First-principles data

1. V_O in a-InGaZnO₄ (cooling rate 270 K/ps), model 6 (168 atoms/cell), Fermi level at EC, reservoir ½O₂: r2SCAN (remark: a learned potential made the glass; not checked against measurements) lowest formation energy plus long-range migration barrier (charge +2) 3.21 eV
2. β-Si₃N₄, Si_{N}–V_{N} center, charge -1, spin 1/2, on the N site with 3 Si at a mean 1.74 Å and the N site with 3 Si at a mean 1.74 Å, about C1 symmetry, nucleus: Si with 2 N at 1.77 Å and 2 Si at 2.17 to 2.48 Å, 3.1 Å from the atom with the most spin: PBEsol on HSE06 geometries (remark: this charge is never the stable one; the isotropic part lacks core polarization) isotropic ²⁹Si hyperfine coupling a -161 MHz, axial ²⁹Si hyperfine coupling b (A∥ = a + 2b) -4.43 MHz
3. hydroxylated monoclinic-phase HfO₂(-111) with 2.3 terminal OH/nm² and 2.3 bridging OH/nm², after adsorbing 6.1 HCl/nm², 1.31 nm² slab cell: rev-vdW-DF2//r²SCAN+rVV10 shift of the vacuum level from the unmodified surface (against the potential deep in the slab) 1.19 eV
4. HfCl4 adsorbed on graphite(0001), coverage 0.77 × 10¹⁴ cm⁻², molecular state: r²SCAN+rVV10 (remark: not checked against measurements) adsorption energy (negative if bound) -0.48 eV
5. gaseous OsBr3⁺, triplet, cation of: osmium tribromide: ωB97X-D3(BJ) Hirshfeld charge on the Os atom 0.34 e, Hirshfeld charge on each Br atom 0.22 e, Hirshfeld spin population on the Os atom 1.50, Hirshfeld spin population on each Br atom 0.17
6. gas-phase reaction SiMe3(NMe2) + NH3 → SiMe3(NH2) + HNMe2: transition-state theory on r²SCAN-D4//PBE0-D3(BJ) (remark: not checked against measurements; the barrier from the reactants' complex may be much higher) log10 of the rate per molecule in s⁻¹ under 100 Pa of the co-reactant (200 °C) -12.3, log10 of the rate per molecule in s⁻¹ under 100 Pa of the co-reactant (300 °C) -9.9, log10 of the rate per molecule in s⁻¹ under 100 Pa of the co-reactant (400 °C) -8.1
7. non-crystalline Al₂O₃ with 7.2 surface OH groups per square nanometer, reaction C6H6O3P* + H* → C6H6 + HO3P* at a full inhibitor layer of phenylphosphonic acid (bound by PhPO3H2 + OH* → PC6H6O3* + H2O; 3.6 per nm²), in-plane cell area 1.11 nm²: r²SCAN+rVV10 (remark: this method missed its lab check on layers' densities and losses; a higher saddle may lie on the way; one patch of a glass that a learned potential made; the slab has a lower form) activation barrier 2.77 eV
8. the reaction N2H4* → 2 NH2* on N/Ti-terminated TiN(100): rev-vdW-DF2 N-N distance in the transition state (breaking bond) 1.79 Å, magnitude of the transition state's imaginary frequency (rigid slab) 546 cm-1, net Bader charge on the adsorbate in the transition state -0.26 e, zero-point correction to the forward barrier -0.11 eV
9. gas-phase reaction Zr(N(CH3)2)4 → ZrH(N(CH3)2)3 + CH3NCH2: transition-state theory on ωB97M-V//PBE0-D3(BJ) with Lindemann falloff (remark: this method missed its lab check on main-group rates; the saddle lies below the separated products) log10 of the rate constant in s⁻¹ (300 °C, in 100 Pa of N2) -2.7
10. HfO₂:Sc,F (antipolar Pbca, Sc = 6.25% of cations, F = 3.12% of anions), σ = 0, single SQS configuration, Hf₃₀Sc₂O₆₂F₂: LDA (remark: not checked against measurements) shortest edge of the pseudocubic cell 4.948 Å, middle edge of the pseudocubic cell 5.006 Å, longest edge of the pseudocubic cell 5.173 Å
11. gaseous AlMe2(dmp), dmp: 3-dimethylaminopropyl: PBE0-D3(BJ) dipole moment 4.10 D, HOMO energy -6.46 eV, calculated HOMO-LUMO gap 6.09 eV, zero-point energy 630.6 kJ/mol, standard entropy at 298 K 457 J/(mol K), harmonic wavenumber of the strongest infrared band 3030 cm-1
12. diamond cubic Si, Sb_{Si}–Cᵢ center, charge 0, Cs symmetry, local vibrational mode: the highest of 3: HSE06 at r²SCAN's lattice harmonic wavenumber (64-site cell, one k-point) 1050 cm-1
13. polar orthorhombic (Pca21) ZrO2 with uncompensated vacancies on 3.12% of the O sites, stress-free, Zr32O62 cell, single domain, axis 1 the long one and 3 along the polarization as counted from fluorite: HSE06 (remark: not checked against measurements) elastic constant C11 353 GPa, elastic constant C22 387 GPa, elastic constant C33 364 GPa, elastic constant C23 123 GPa, elastic constant C13 101 GPa, elastic constant C12 138 GPa
14. surface reaction C₂H₅* + O* ⟶ CH₃CH* + OH* on the Mo(110) slab: RPBE//rev-vdW-DF2 activation barrier from the separately adsorbed reactants 1.41 eV
15. GeH4 adsorbed on bare Ru(0001), coverage 0.99 per nm², reacted: split into GeH (on Ru) and 3 × H (on Ru), 3 Ge-H bonds opened: r²SCAN+rVV10 net Bader charge on the adsorbate's original atoms -0.59 e, work function change on adsorption -0.24 eV
16. TiAl [P4/mmm], free-standing 0.92 nm thick (111) film, 4-atomic-layer film, indexed in the four-atom cell setting: RPBE on rescaled r²SCAN geometries (remark: this method missed its lab check on elements' work functions) work function 4.17 eV
17. Sc-doped wurtzite AlN with Sc on 8.33% of cation sites, (0001) epitaxial film, -1% biaxial strain, alloy modeled by one Al₄₄Sc₄N₄₈ SQS: r²SCAN+rVV10 volume per cation site 21.04 Å³, c/a ratio 1.615, mean internal parameter u 0.3809, mean in-plane stress (positive if tensile) -4.6 GPa
18. α-cristobalite SiO2(101) with 4.9 single silanols per nm², O atom (in C3H9O3Si; bonded to O and C; accepting an H bond from O) of the adsorbed product of the step O-SiMe3* + O3 → O-SiMe2(OOOMe)* (earlier: SiMe3(NMe2) binds at O-H and loses NMe2 as HNMe2), coverage 0.61 per nm²: r²SCAN on r²SCAN+rVV10 geometries (remark: the product may have lower forms; less sure, as electrons probably drifted into a level that the hole pulls down) Bader charge of O (with the core hole, counting its charge) -0.33 e, adsorbate's gain of Bader electrons with the core hole (which overstates the charge transfer) 0.09
19. free-standing monolayer h-BN with a Stone-Wales defect and one adsorbed In atom, at its adsorption site for approach from above: r²SCAN+rVV10 (remark: this method missed its lab check; the atom heals the defect) height above the sheet's mid-plane 3.00 Å
20. bare GaAs(110), Cl atom (bonded to Hf, and to Ga of the surface; one of 2 alike) of intact adsorbed HfCl4, coverage 0.74 per nm²: r²SCAN on r²SCAN+rVV10 geometries Bader charge of Cl (ground state) -0.66 e, Bader charge of Cl (with the core hole, counting its charge) 0.01 e, adsorbate's gain of Bader electrons with the core hole (which overstates the charge transfer) 0.24
21. B20 CoSi(001) / 7 atomic planes of N-terminated rock-salt TiN(111) / B20 CoSi(001) junction, bottom/middle/top, surface cell ratio 5:12:5, ε_max = 2.4%, in-plane rotation of close-packed rows between adjacent crystals 7° (lower interface), 7° (upper interface): r2SCAN (remark: an idealized interface) net Bader charge per area of the lower CoSi 7.8 e/nm², net Bader charge per area of the TiN -15.6 e/nm², net Bader charge per area of the upper CoSi 7.8 e/nm²
22. CuAu-ordered GaAlAs2 [P-4m2], Sb on Ga's site, an ordered alloy: HSE06 zero phonon line (electron capture at charge +2) 1.01 eV, relaxation energy (electron capture at charge +2) 0.22 eV, mean phonon energy (electron capture at charge +2) 29 meV, lower bound on the Huang Rhys factor (electron capture at charge +2) 7.7, classical barrier to nonradiative capture (electron capture at charge +2) 0.70 eV, emission peak if radiative (electron capture at charge +2) 0.79 eV
23. first activated complex in the rupture of the Si–O linkage of Si(OSiH₃)₂(OH)-OSiH₃ (cluster representing SiO₂) by H2O with the participation of H₃PO₄ in the aqueous phase, 3 further explicit waters, etchant at 1 mol/L, associative path; at this point: Si-O forms: ωB97M-V/SMD//B3LYP-D4 Si-O Wiberg bond order (bond to the leaving group) 0.72, intrinsic atomic orbital charge on the central Si 1.89 e, intrinsic atomic orbital charge on the leaving O -1.01 e, Si-O Wiberg bond order (forming bond) 0.23
24. isolated slab with 5 metal-atom layers built from bulk ferroelectric Pca21 Hf₀.₅Zr₀.₅O₂ in the (111) orientation, spontaneous polarization along c, Hf and Zr on alternating atomic planes, positive surface decorated with Cl⁻ and negative surface with H⁺, each at 1 per 45 Å²: r²SCAN+rVV10 (remark: not checked against measurements) mean bond length of O bound to 4 cations (at the polarization's positive face) 2.18 Å, mean Bader charge of O bound to 4 cations (at the polarization's positive face) -1.34 e